Simulation summary

TaN(001)/monoclinic HfO2(001)/TaN(001), Ta atom (bonded to 6 N at 2.02 to 2.44 Å and 2 Ta at 2.72 to 2.76 Å; 2.0 Å into the electrode from the electrode's outer plane) in a stack | PBEsol ΔSCF on r2SCAN geometries (remark: atoms' shifts narrowly missed their lab check; one small model of the interface; the stack has a lower, rebuilt form) | Ta 4f binding energy relative to gas-phase TaF5 (solid referenced to the Fermi level, gas to the vacuum level): -11.69 eV | Ta 4f core-level shift relative to the mean binding energy inside the electrode: -0.19 eV | Ta 4f core-level shift in the initial-state approximation, referenced to the mean line inside the electrode: -0.26 eV | final-state (screening) contribution to the Ta 4f binding-energy shift, referenced to the electrode-interior average: 0.07 eV
TaN(001)/a-Al2O3/TaN(001) stack with 4.8 extra O atoms per nm², Ta atom (bonded to 6 N at 2.17 to 2.27 Å and 1 Ta at 2.71 Å; 2.3 Å into the electrode from the electrode's outer plane) in a stack | r2SCAN ΔSCF (remark: atoms' shifts narrowly missed their lab check; one small model of the interface; the stack has a lower, rebuilt form) | Ta 4f binding energy relative to gas-phase TaF5 (solid referenced to the Fermi level, gas to the vacuum level): -12.09 eV | Ta 4f core-level shift relative to the mean binding energy inside the electrode: -0.35 eV
TaN(001)/a-SiO2/TaN(001) stack with 4.0 extra O atoms per nm², Ta atom (bonded to 5 N at 2.08 to 2.24 Å; in the electrode's outer plane) in a stack | r2SCAN ΔSCF (remark: atoms' shifts narrowly missed their lab check; one small model of the interface) | Ta 4f binding energy relative to gas-phase TaF5 (solid referenced to the Fermi level, gas to the vacuum level): -11.69 eV | Ta 4f core-level shift relative to the mean binding energy inside the electrode: 0.13 eV